Calculated properties

DFT (PBE) run on Nb1 O4 Ti1 (I-4m2), biaxial ε_∥ = +3.6%, (001) plane finished: average DOS within approximately ±0.2 eV of the Fermi level = 0.564 states/eV per atom, electron spin polarization in an energy window around E_F = 59.93 %, largest local magnetic moment (spin contribution) = 0.415 μB, E(ε) − E(0) = 27.03 meV/atom, mean in-plane stress σ_∥ (positive = tensile) = 9.826 GPa
RPBE run on fluorite-type AuGa2 finished: average DOS within approximately ±0.2 eV of the Fermi level = 0.339 states/eV per atom, average Fermi velocity = 11.01 10⁵ m/s
DFT (PBEsol) run on ordered Nb0.25Ta0.75P (Pm), +2.4% axial strain in the [100] direction finished: average DOS within approximately ±0.2 eV of the Fermi level = 0.389 states/eV per atom, E(ε) − E(0) = 4.171 meV/atom, uniaxial tensile stress (negative in compression) = 2.929 GPa
DFT (PBEsol) run on Bi2 S1 Zn4 (P4/mmm) finished: average DOS within approximately ±0.2 eV of the Fermi level = 0.267 states/eV per atom